First-principles data

Q: What does DFT (PBEsol) give for RhCuSn3 in No. 107?
A: The formation energy is -0.10 eV per atom.